Rb4OBrI (I4mm) by DFT-PBEsol (remark: without LO-TO splitting) -> highest zone-center phonon 248 cm⁻¹
TaRu5Al4 intermetallic (P4/mmm) by DFT-HSE06 (remark: without LO-TO splitting) -> highest zone-center phonon 373 cm⁻¹
La2NiCu intermetallic (Amm2), at the lattice parameters of La2PdCu by DFT-r2SCAN (remark: without LO-TO splitting) -> highest zone-center phonon 125 cm⁻¹
Al2GaB2P5 (Cm), uniaxial [010] strain of +1.5% by DFT-r2SCAN (remark: without LO-TO splitting) -> highest zone-center phonon 688 cm⁻¹